DFT results

When the reaction Ti(C6H6)2* → Ti(cyclo[CCHCHCHCHCH])(C6H6)* + H* on Si/Ti-terminated Ti5Si3(0001) is calculated with RPBE//rev-vdW-DF2 (remark: this method puts whole depositions too far uphill; the program warned about an electronic state), the reaction energy with each species adsorbed separately is -1.85 eV. When the reaction SnH3* → SnH2* + H* (decomposition of an adsorbed fragment; the group's H moves to a surface Ge atom that is bonded to its site, and its Sn atom bonds to a surface Ge atom that is bonded to its site) at neighbouring atoms of two dimers in one row (Ge-SnH3 and Ge-H) on otherwise unpassivated Ge(001)-(2×1) (lateral cell area of 2.56 nm²) is calculated with r²SCAN+rVV10 (remark: not checked against measurements; a state with two lone dangling bonds may have a lower, spin-polarized form), the ΔrE is -0.22 eV. When the TaSi2(10-12) surface reaction Si2H6* → SiH3SiH2* + H* (Si-terminated slab, 11.8 at./nm² of preadsorbed Si) (lateral cell area: 1.53 nm²) is calculated with r²SCAN+rVV10//rev-vdW-DF2 (remark: not checked against measurements), the reaction energy with each species adsorbed separately is -1.46 eV. We ran rev-vdW-DF2 on the reaction Ni(tmeda)Cl* + Al(CH3)3Cl* → Ni(tmeda)(CH3)Cl* + Al(CH3)2Cl* on Al-terminated NiAl(100) (tmeda: tetramethylethylenediamine) (remark: this method puts whole depositions too far uphill; a bond is so stretched that an adsorbate may be little more than its pieces) and found that its reaction energy with each species adsorbed separately is 0.58 eV. We ran RPBE//rev-vdW-DF2 on the decomposition CH3NCH2* → CH3N* + CH2* on θ-CuAl2(101) with Al/Cu termination (remark: not checked against measurements) and found that its reaction energy with each species adsorbed separately is -0.28 eV. When the reaction SiCH3* + H* → CH4* + Si* on Si/Ti-terminated C54-TiSi2(131) (axes a < b < c) is calculated with optB88-vdW//rev-vdW-DF2 (remark: not checked against measurements), the reaction energy with each species adsorbed separately is -0.27 eV. When the surface reaction H2O_ads → OH_ads + H_ads on Ru(0001) with 11.8 × 10¹⁴ cm⁻² of preadsorbed F (lateral cell area: 1.02 nm²) is calculated with optB88-vdW//rev-vdW-DF2 (remark: not checked against measurements), the reaction energy with each species adsorbed separately is 1.66 eV. We ran rev-vdW-DF2 on the F-transfer step from adsorbed SiF2(CH3)2 to the Pt(111) surface, SiF2(CH3)2* → SiF(CH3)2* + F* (remark: not checked against measurements) and found that its reaction energy with each species adsorbed separately is 1.12 eV. When the elementary step Hf(NH2)Br3* → Hf(NH2)Br2* + Br* at the Hf/N-terminated (100) surface of HfN is calculated with RPBE//rev-vdW-DF2 (remark: this method puts whole depositions too far uphill), the reaction energy with each species adsorbed separately is 0.46 eV. When the surface reaction CH3OH(ads) + F(ads) → CH3O(ads) + HF(ads) on Rh(111) bearing 9.9 preadsorbed F per nm² (lateral cell area: 1.01 nm²) is calculated with optB88-vdW//rev-vdW-DF2 (remark: not checked against measurements; an adsorbed state may be short-lived), the reaction energy with each species adsorbed separately is -0.48 eV. When the reaction Si2H5* → SiH(SiH3)* + H* (decomposition of an adsorbed fragment; the group's H moves to a surface Ge atom that is two bonds from its site, and its Si atom bonds to a surface Ge atom that is two bonds from its site) at the two atoms of one dimer (Ge-Si2H5 and Ge-H) on Si(001) 2×1 surface with the first layer replaced by Ge, without co-adsorbates (lateral cell area of 2.36 nm²) is calculated with RPBE//r²SCAN+rVV10 (remark: not checked against measurements; the reference surface relaxed to a lower form), the reaction energy for forming the product at the most favourable site found is -0.10 eV. We ran HSE06-D3(BJ)//r²SCAN+rVV10 on the reaction CH2* → CH* + H* (decomposition of an adsorbed fragment; the group's H moves to a surface Si atom that is two bonds from its site) bridging the two atoms of one dimer (Si and Si) on otherwise unpassivated Si(001)-(2×1) (lateral cell area of 2.36 nm²) (remark: not checked against measurements) and found that its ΔrE is 0.78 eV and its reaction energy for forming the product at the most favourable site found is 0.70 eV.